{"compound": "orthorhombic VLi2I3F", "space_group": "#71", "method": "PET-OMat-S (machine-learned potential)", "lowest ω_opt(Γ) (< 0 if imaginary) [cm^-1]": -171.8}
{"compound": "monoclinic Bi2Au2K3Cs", "space_group": "#6", "method": "mBEEF", "formation energy from the elements [eV/atom]": -0.5}
{"compound": "MgSnPbAs2", "space_group": "Cm", "method": "r²SCAN", "average volume per atom [Å3/atom]": 26}
{"compound": "tetragonal Pd3W", "space_group": "#139", "system": "[110] axis strained uniaxially by +1%", "method": "PET-OMAD-S (machine-learned potential)", "average volume per atom [Å3/atom]": 15}
{"compound": "half-Heusler PdTiGe", "method": "AM05", "remark": "without LO-TO splitting", "highest optical phonon frequency at Γ [cm^-1]": 249}
{"compound": "hexagonal Ti2HfB6", "space_group": "#191", "method": "HSE", "formation energy from the elements [eV/atom]": -1.1}
{"compound": "triclinic WMoSr2O6", "space_group": "#2", "method": "MACE-MPA-0 (machine-learned potential)", "remark": "without LO-TO splitting", "highest optical phonon frequency at Γ [cm^-1]": 711}
{"compound": "HfV2N", "space_group": "P4/nmm", "method": "GGA-PBEsol", "average volume per atom [Å3/atom]": 13}
{"compound": "tetragonal TaGaSr2O6", "space_group": "#87", "method": "r²SCAN", "lowest ω_opt(Γ) (< 0 if imaginary) [cm^-1]": 17.87, "mean phonon thermal conductivity κph at a temperature of 300 K [W m⁻¹ K⁻¹]": 4.559, "κL perpendicular to c at room temperature [W m⁻¹ K⁻¹]": 4.236, "κph ∥ c at room temperature [W m⁻¹ K⁻¹]": 5.205, "Tr(κL)/3 at room temperature with zero isotopic mass variance [W m⁻¹ K⁻¹]": 4.567}
{"compound": "La2Co4SiGe3", "space_group": "Amm2", "method": "r²SCAN", "average DOS within approximately ±0.4 eV of the Fermi level [states/eV per atom]": 0.740, "maximum zone-centre phonon frequency ω_max of the modelled cell [cm^-1]": 375.7, "LaCo2Ge2–LaCo2Si2 mixing energy (I4/mmm endmembers as reference) [meV/atom]": -1.504}
{"compound": "BaZnOSe", "space_group": "P63mc", "method": "MACE-MPA-0+D3(BJ) (machine-learned potential)", "remark": "without LO-TO splitting", "highest optical phonon frequency at Γ [cm^-1]": 596}
{"compound": "monoclinic MgCd2SeTe2", "space_group": "#8", "method": "rev-vdW-DF2", "remark": "doubtful: it includes the strain energy of another functional's geometry", "formation energy from the elements [eV/atom]": -0.7}
{"compound": "rhombohedral NbSiC2", "space_group": "#160", "method": "r²SCAN", "average DOS within approximately ±0.2 eV of the Fermi level [states/eV per atom]": 0.442, "avg. Fermi velocity vF [10⁵ m/s]": 3.399}
{"compound": "AgSeO4", "space_group": "P-1", "method": "MACE-MPA-0 (machine-learned potential)", "remark": "without LO-TO splitting", "highest optical phonon frequency at Γ [cm^-1]": 725}
{"compound": "Ta2NbW3C3", "space_group": "P3m1", "method": "PET-OMat-S (machine-learned potential)", "C44 [GPa]": 108.7, "polycrystalline Poisson's ratio ν (Hill average)": 0.295, "longitudinal wave speed cL in a polycrystal [km/s]": 5.448, "shear sound speed (polycrystalline) [km/s]": 2.935, "θD^el [K]": 411.4}
{"compound": "tetragonal K2TeBr4I2", "space_group": "#87", "system": "-3% biaxial strain parallel to (001)", "method": "r²SCAN", "strain energy [meV/atom]": 3.774, "⟨σ∥⟩ (tension positive) [GPa]": -0.605}